When the reaction B-O + H2 → B-H + H-O of one molecule with one B-O bond in Si30B8O72 model of borosilicate glass with four B for every 15 Si (reacting bond B–O, d = 1.37 Å, one site picked for a low TS, attacked B: 3 O neighbours, leaving O: 1 B, 1 Si neighbours at 125° to the bond, initial state with the molecule next to it) is calculated with r2SCAN+rVV10 (remark: the glass is a bond-switching model), the net Bader charge of the boron atom under attack is 2.42 e, the QTAIM charge of the leaving O atom is -1.63 e, the Bader charge on the attacking H atom of the molecule is 0.01 e and the Bader charge on the transferred H atom is 0.00 e.